First-principles data

Task: estimate the r²SCAN result for orthorhombic HoPb2NaO6 in Pmc21, #26.
Answer: enthalpy of formation -1.87 eV per atom

Q: What does r²SCAN+rVV10 give for monoclinic Ga4Cu3Se8 in C2, #5?
A: The ρ_calc is 5.50 g cm⁻³, the E_hull (compound itself excluded from the hull) is 4 meV per atom, the E_coh is 3.64 eV per atom and the total DOS at the Fermi energy is 0.42 per eV per atom.

Task: estimate the DD-r²SCANH with spin-orbit coupling result for trigonal CdCa2S3 in P-3m1, #164.
Answer: computed bandgap 4.34 eV

Q: What does r²SCAN+rVV10 give for a (0001) slab of rhombohedral La2Cs2Te3 in R-3m, #166?
A: The γ_surf is 0.15 J/m^2.

Task: estimate the r²SCAN result for tetragonal Au2Y in I4/mmm, #139.
Answer: mean atomic volume 20.9 Å3/atom

Q: What does band alignment in G0W0 (on r²SCAN's bands) give for a (001) slab of tetragonal rubidium perchlorate in I41/amd, #141?
A: The G₀W₀ ionization energy (IE) of the lowest-energy facet is 9.63 eV and the E_vac − E_CBM (G0W0, most stable face) is -0.25 eV.

Q: What does r²SCAN+rVV10 give for trigonal Hf5Te6 in P-3m1, #164?
A: The enthalpy of formation is -0.78 eV per atom.

Task: estimate the r²SCAN result for a neutral O vacancy in rhombohedral Ta4Ir4Sr7KO24 in R3, #146 (oxygen-rich environment).
Answer: defect formation energy 4.29 eV